{"compound": "In0.9375Ga0.0625P/InAs0.1875P0.8125 on In0.9375Ga0.0625P(110)", "method": "HSE06 + SOC", "CBM of InAs0.1875P0.8125 relative to In0.9375Ga0.0625P [eV]": -0.0521, "VBM of In0.9375Ga0.0625P relative to InAs0.1875P0.8125 [eV]": -0.167, "computed bandgap of In0.9375Ga0.0625P [eV]": 1.41, "computed bandgap of InAs0.1875P0.8125 [eV]": 1.19}
{"compound": "P4/mbm RbAlF4 (100) on top of P-3m1 MgAl2C2 (10-11)", "method": "r²SCAN+rVV10 with HSE06 band edges", "VBM of RbAlF4 relative to MgAl2C2 [eV]": -6.41, "CBM of RbAlF4 relative to MgAl2C2 [eV]": 0.723}
{"compound": "Fm-3m La (111)/I4/mcm Mo5Si3 (110)", "method": "r²SCAN+rVV10", "separation work [J m⁻²]": 3.10, "shortest distance across the interface [Å]": 2.77, "contact potential difference (CPD) [eV]": -1.51}
{"compound": "Fm-3m VH2 (110)/I4/mcm KN3 (001)", "method": "r²SCAN+rVV10", "shortest distance across the interface [Å]": 1.75, "interface dipole [eV]": -0.693}
{"compound": "chalcopyrite CdSiAs2", "space_group": "I-42d", "method": "HSE06", "assured hole DOS mass mdh calculated with the HSE06 hybrid functional [m0]": 0.29}
{"compound": "Im-3m Mo (110)/Pnma BaSi2O5 (100) Schottky contact, coincidence cell 2", "method": "r²SCAN+rVV10 with HSE06 band edges", "remark": "this method failed a lab check: a barrier's change between two metals on one substrate", "n-type Schottky barrier height [eV]": 1.70, "p-type Schottky barrier height [eV]": 4.98}
{"compound": "R-3m KHoS2 (0001)/P6_3/mmc MoSe2 (0001), coincidence cell 2", "method": "r²SCAN+rVV10", "separation work [J m⁻²]": 0.306, "shortest distance across the interface [Å]": 3.27, "interface dipole [eV]": -2.85}
{"compound": "Fm-3m TiN (100)/Ia-3d Gd3Ga5O12 (110)", "method": "r²SCAN+rVV10", "shortest distance across the interface [Å]": 1.78, "interface dipole [eV]": 0.0858}
{"compound": "R-3m As (0001)/C2/m AlNbO4 (20-1)", "method": "r²SCAN+rVV10", "shortest distance across the interface [Å]": 2.71, "interface dipole [eV]": -0.276}
{"compound": "I4/mmm Mn2Au (110)/P6_3/mmc Ti2AlC (0001)", "method": "r²SCAN+rVV10", "shortest distance across the interface [Å]": 2.57}
{"compound": "Fm-3m K2O (110)/P-4m2 Si3Ge (112) [diamond structure (110)]", "method": "r²SCAN+rVV10", "separation work [J m⁻²]": 1.73, "shortest distance across the interface [Å]": 1.65, "interface dipole [eV]": -4.84}
{"compound": "Fm-3m Pt (111)/P-1 Mg2V2O7 (001)", "method": "r²SCAN+rVV10", "shortest distance across the interface [Å]": 2.12, "interface dipole [eV]": 1.15}
{"compound": "I4/mmm TiH2 (101)/P-1 HfZrO4 (110) [baddeleyite (110)] Schottky contact", "method": "r²SCAN+rVV10 with HSE06 band edges", "remark": "this method failed a lab check: a barrier's change between two metals on one substrate", "n-type Schottky barrier height [eV]": 1.36, "p-type Schottky barrier height [eV]": 4.01}
{"compound": "Na(110) on Sr2TiO4(001) (K2NiF4 structure)", "method": "r²SCAN+rVV10 with HSE06 band edges", "n-type Schottky barrier height [eV]": 0.246}
{"compound": "Li4Hg3Sb", "space_group": "Im-3m", "method": "r²SCAN+rVV10", "density ρ [g/cm3]": 8.51, "signed distance to the hull of all other phases (positive above) [meV/atom]": 64, "cohesive energy per atom [eV/atom]": 1.85, "DOS(EF) [per eV per atom]": 0.34}
{"compound": "Cmcm ZrSi2 (010)/I-42m Cu2CdSnS4 (001)", "method": "r²SCAN+rVV10", "shortest distance across the interface [Å]": 2.44, "interface dipole [eV]": -1.34}